Simulation summary

| Formula | Symmetry | Case | Theory | Result |
|---|---|---|---|---|
| CdZn4Se4S | Imm2 | - | HSE06 | computed band gap 2.30 eV |
| Nb3Ga2 | P4/mbm | (1 1 1) face | r²SCAN | surface formation energy 2.41 J m-2 |
| NiV3S6 | P-1 | - | r²SCAN | B0 65 GPa |
| RaBaDy4O8 | Pmc2_1 | - | PBE0 | formation energy from the elements -3.39 eV/atom |
| Sc2WC2 | C2/m | - | PBEsol | mass density 7.38 g/cm3; E_hull (compound itself excluded from the hull) 20 meV/atom; electronic DOS g(EF) 0.55 per eV per atom |
| Cu3AsTe4 | I-42m | - | Boltzmann equation in r2SCAN+rVV10 | relative coherence contribution to the lattice thermal conductivity at 300 K (BTE, r2SCAN) 1.52 %; mean relative phonon linewidth at 300 K (dispersion-corrected r2SCAN) 1.4 % |
| ScVO4 | Cmcm | (112) surface | r²SCAN | ionization potential 7.57 eV |
| ZnSbO3 | R3 | - | r²SCAN | net magnetization 0.00 Bohr magnetons per atom |
| Sc4ZrN5 | I4/mmm | - | r²SCAN | product λ⟨ω²⟩ of EPC constant and mean square phonon frequency in r2SCAN, with any SOC correction 753 meV²; α²F-weighted log-average phonon energy from r2SCAN, including any correction for SOC 45.7 meV |
| RbLaS4 | P4/nbm | - | r²SCAN | BTE-calculated LTC along the a axis at 300 K using r2SCAN 2.55 W/mK; r2SCAN lattice thermal conductivity κL in the b direction at 300 K from the phonon Boltzmann equation 2.55 W/mK; c-axis lattice thermal conductivity at 300 K from the Boltzmann transport equation with r2SCAN 1.21 W/mK; MFP below which phonons contribute 50% of κ_lat at 300 K (r²SCAN, BTE) 19.9 nm; direction-averaged phonon thermal conductivity of the isotopically pure crystal at 300 K from the Boltzmann transport equation with r2SCAN 2.11 W/mK; proportion of heat-carrying phonon scattering due to four-phonon interactions in an r2SCAN BTE calculation at 300 K 8.9 % |
| Sc2O2S | P6_3/mmc | wavelength: 589 | HSE06 with independent particles, at 589 nm | HSE06 refractive index at 589 nm (for photon energies below the direct gap) 2.34; optical birefringence at λ = 589 nm calculated from HSE06 bands (provided ħω is below the direct bandgap) 0.032 |
| Ni2Bi3 | P63/mmc | - | r²SCAN | formation energy from the elements 0.03 eV/atom |
| Sr2Mg16In | Cm | - | r²SCAN | mass density 2.34 g/cm3; E_hull (compound itself excluded from the hull) 4 meV/atom; cohesive energy 1.85 eV/atom; electronic DOS g(EF) 0.42 per eV per atom |
| Ti3C2N | P-3m1 | - | G0W0@r2SCAN | G0W0 quasiparticle lifetime of electrons 2 eV above the Fermi level 8.8 fs; electron inelastic mean free path λ at 2 eV in the G0W0 approximation 2.7 nm; electron inelastic mean free path λ at 5 eV in the G0W0 approximation 0.8 nm; G0W0 hole lifetime at 2 eV 16.2 fs; inelastic mean free path (IMFP) of 2 eV holes from G₀W₀ 9.1 nm |
| K3Ta12O31 | Pm | - | r²SCAN | formation energy from the elements -2.97 eV/atom |
| AgCu2AsTe4 | I-42m | - | Boltzmann equation in r2SCAN | relative coherence contribution to the lattice thermal conductivity at 300 K (BTE, r2SCAN) 4.00 %; mean relative phonon linewidth at 300 K (r2SCAN) 2.4 % |
| Ba2NiReO6 | Fm-3m | - | r²SCAN | r²SCAN fraction of the positive part of CTE(300 K) compensated by modes with γi < 0 0.00 %; mean linear thermal expansion coefficient at 300 K within the full quasi-harmonic approximation (r2SCAN) 12.2 ppm/K; (∂P/∂T)_V (high-T limit, r2SCAN) 5.61 MPa/K |
| Hf6NiTe2 | P-62m | - | r²SCAN | formation energy from the elements -0.50 eV/atom |
| BaPb(BO3)2 | R-3 | - | r2SCANh | net magnetization 0.00 Bohr magnetons per atom |
| Sc2IrIn | Fm-3m | - | r²SCAN | minimum over directions of the r2SCAN phonon-limited resistivity ρ at 300 K 48.16 μΩ-cm; ρ_max/ρ_min over crystal directions in r2SCAN 1.00; Ziman resistivity ρe-ph at T = 77 K (r²SCAN) 10.59 μΩ-cm; phonon-limited temperature coefficient of resistivity α (300 K) 0.344 % per K; electron transport lifetime τtr at 300 K (Drude model, r2SCAN) 6.8 fs; r2SCAN plasma frequency 3.85 eV |
| MnPtAsO6 | P-31c | - | r²SCAN | formation energy from the elements -1.25 eV/atom |
| Te2O3F2 | P-1 | - | HSE06 | computed band gap 4.69 eV |
| Ta4NiGa | I422 | - | r²SCAN | G 90 GPa; Young's modulus of elasticity 236 GPa |
| Cu2CdSnTe3Se | Cm | - | HSE06 | cell volume per atom 29.0 Å3/atom |